When the reaction Al-O + H2O → Al-OH + H-O of one molecule with one Al-O bond in amorphous HfAl2O5 (at one 1.77 Å bond picked as typical, with the attacked Al bonded to 4 O, and the leaving O to 2 Al and 1 Hf at angles of 113° and 142° to the bond) is calculated with r2SCAN+rVV10 (remark: a learned potential made the glass; other bonds change too; rough, as the saddle's unstable mode wasn't resolved; the attacked bond doesn't fully break; a higher saddle may lie on the way), the change in zero-point energy from the isolated gas molecule and empty glass to the transition state is 0.03 eV.
When the reaction Si-O + HF → Si-F + H-O of one molecule with one Si-O bond in low-density a-SiO₂ (at one 1.62 Å bond picked as typical, with the attacked Si bonded to 4 O, and the leaving O to 2 Si at an angle of 125° to the bond) is calculated with r2SCAN+rVV10 (remark: the glass is a bond-switching model; the attacked bond doesn't fully break), the change in zero-point energy from the isolated gas molecule and empty glass to the transition state is 0.01 eV and the ZPE correction to ΔE_rxn (relative to the separated gas molecule and glass) is 0.09 eV.
When the reaction AsH2C(CH3)3(g) → AsHC(CH3)3* + H* (dissociative adsorption) at two neighbouring rebonded atoms at a step's foot (bare Si and bare Si) on clean Si(001)-2×1 with rebonded SB steps (4.73 nm² cell) is calculated with r2SCAN+rVV10 (remark: the steps were kept buckled, though a level form with spins is lower in some methods), the zero-point vibrational contribution to the energy of the activated complex, relative to the separated reactants is -0.05 eV.
When the reaction Si-O + H2O → Si-OH + H-O of one molecule with one Si-O bond in La₂Si₂O₇ in the amorphous state (at one 1.59 Å bond picked as typical, with the attacked Si bonded to 4 O, and the leaving O to 1 Si and 2 La at angles of 95° and 119° to the bond) is calculated with r2SCAN+rVV10 (remark: a learned potential made the glass; other bonds change too; the attacked bond doesn't fully break), the change in zero-point energy from the isolated gas molecule and empty glass to the transition state is 0.03 eV and the ZPE correction to ΔE_rxn (relative to the separated gas molecule and glass) is 0.12 eV.
We ran r2SCAN+rVV10 on the reaction Si-Si + H2O → Si-OH + H-Si of one molecule with one Si-Si bond in silicon-rich amorphous SiN:H containing 13 at.% hydrogen (modeled as Si₅₂N₅₆H₁₆) (at one 2.5 Å bond picked as typical, with the attacked Si bonded to 3 N and 1 Si, and the leaving Si to 3 N and 1 Si at angles of 81°, 109° and 133° to the bond) (remark: the glass is a bond-switching model; the attacked bond doesn't fully break) and found that its change in zero-point energy from the isolated gas molecule and empty glass to the transition state is -0.03 eV and its ZPE correction to ΔE_rxn (relative to the separated gas molecule and glass) is 0.08 eV.
When the reaction Si-C + H2 → Si-H + H-C of one molecule with one Si-C bond in OSG (SiCOH) with a Si-CH₂-Si to Si-O-Si ratio of 1:3 (Si₃₂C₁₆O₄₈H₃₂ cell) (at one 1.86 Å bond picked for a low transition state, with the attacked Si bonded to 1 O and 3 C, and the leaving C to 2 H and 2 Si at angles of 99°, 107° and 132° to the bond) is calculated with r2SCAN+rVV10 (remark: the glass is a bond-switching model; other bonds change too), the change in zero-point energy from the isolated gas molecule and empty glass to the transition state is 0.12 eV.
When the reaction Al-O + NH3 → Al-NH2 + H-O of one molecule with one Al-O bond in Al₂O₃ in the amorphous state (at one 1.77 Å bond picked as typical, with the attacked Al bonded to 4 O, and the leaving O to 3 Al at angles of 115° and 118° to the bond) is calculated with r2SCAN+rVV10 (remark: a learned potential made the glass; other bonds change too; rough, as the saddle's unstable mode wasn't resolved; the attacked bond doesn't fully break; a higher saddle may lie on the way), the change in zero-point energy from the isolated gas molecule and empty glass to the transition state is 0.13 eV.
When the reaction Si-O + HF → Si-F + H-O of one molecule with one Si-O bond in low-k organosilicate glass (SiCOH) with a 2:3 CH3:Si ratio (Si₂₇C₁₈O₄₅H₅₄ supercell) (at one 1.61 Å bond picked as typical, with the attacked Si bonded to 4 O, and the leaving O to 2 Si at an angle of 145° to the bond) is calculated with r2SCAN+rVV10 (remark: the glass is a bond-switching model; the highest of 2 saddles), the change in zero-point energy from the isolated gas molecule and empty glass to the transition state is 0.03 eV.
When the reaction Si-O + HF → Si-F + H-O of one molecule with one Si-O bond in a-SiO₂ (1 OH per 6 Si, Si₃₆O₇₅H₆ supercell) (at one 1.62 Å bond picked as typical, with the attacked Si bonded to 4 O, and the leaving O to 2 Si at an angle of 131° to the bond) is calculated with r2SCAN+rVV10 (remark: the glass is a bond-switching model; the attacked bond doesn't fully break), the change in zero-point energy from the isolated gas molecule and empty glass to the transition state is 0.01 eV and the ZPE correction to ΔE_rxn (relative to the separated gas molecule and glass) is 0.09 eV.
When the reaction PH3(g) → PH2* + H* (dissociative adsorption; PH2 goes to the Si atom and H to the C atom) at the two atoms of one dimer (bare Si and bare C) on clean Si(001)-2×1 (2.36 nm² cell) is calculated with r2SCAN+rVV10, the zero-point vibrational contribution to the energy of the activated complex, relative to the separated reactants is 0.00 eV and the zero-point vibrational energy (ZPVE) correction to the reaction energy of the product relative to the separated reactants is 0.13 eV.
We ran r2SCAN+rVV10 on the reaction Si-N + HCl → Si-Cl + H-N of one molecule with one Si-N bond in hydrogenated amorphous silicon carbonitride (SiCN:H) with 39% H (modelled as Si36N22C28H54) (at one 1.77 Å bond picked for a low transition state, with the attacked Si bonded to 1 H, 1 N and 2 C, and the leaving N to 1 H and 2 Si at angles of 114° and 121° to the bond) (remark: the glass is a bond-switching model; the highest of 2 saddles; a higher saddle may lie on the way) and found that its change in zero-point energy from the isolated gas molecule and empty glass to the transition state is 0.06 eV.
When the reaction Ti-O + H2 → Ti-H + H-O of one molecule with one Ti-O bond in TiO₂ in the amorphous state (at one 1.82 Å bond picked for a low product, with the attacked Ti bonded to 5 O, and the leaving O to 2 Ti at an angle of 146° to the bond) is calculated with r2SCAN+rVV10 (remark: a learned potential made the glass; other bonds change too; reducing the cations instead may be far more favourable; the attacked bond doesn't fully break), the change in zero-point energy from the isolated gas molecule and empty glass to the transition state is 0.14 eV and the ZPE correction to ΔE_rxn (relative to the separated gas molecule and glass) is 0.24 eV.